DFT results

| Compound | Space group | Case | Theory | Remark | ¹⁴N A-tensor eigenvalue of smallest magnitude [MHz] | Intermediate-magnitude principal value of the ¹⁴N hyperfine tensor [MHz] | ¹⁴N hyperfine A-tensor eigenvalue with the largest absolute value [MHz] | Part of the ¹⁴N hyperfine constant a_iso due to core-electron spin polarization [MHz] |
|---|---|---|---|---|---|---|---|---|
| beta-Si3N4 | P63/m | B on Si's site next to a vacancy of N, charge -1, spin 1/2, on the N site with 3 Si at a mean 1.73 Å, about Cs symmetry, nucleus: N with 3 Si at 1.70 to 1.83 Å, 1.83 Å from the atom with the most spin | HSE06 hybrid DFT | this charge is never the stable one | 54.3 | 54.7 | 64.2 | -2.18 |
| gallium(III) nitride (GaN) | - | sodium atom occupying a gallium lattice site, charge -1, spin 1/2, about Cs symmetry, nucleus: N with 4 Ga at 1.94 to 1.96 Å, 2.93 Å from the atom with the most spin, mean of 2 alike | HSE06 hybrid DFT | - | 1.82 | 1.83 | 9.83 | -2.58 |
| aluminum nitride (AlN) | - | nitrogen interstitial, charge -2, spin 1/2, about Cs symmetry, nucleus: N with 4 Al at 1.75 to 1.97 Å, with the most spin | HSE06 hybrid DFT | this charge is never the stable one | 21.8 | 22.3 | 93.1 | -23.8 |
| sinoite (disilicon dinitride oxide) | - | hydrogen interstitial adjacent to a boron atom occupying a silicon lattice site, charge -1, spin 1/2, about C1 symmetry, nucleus: N with 3 Si at 1.72 Å, 2.63 Å from the atom with the most spin | HSE06 hybrid DFT | this charge is never the stable one | 2.98 | 3.00 | 7.71 | -1.31 |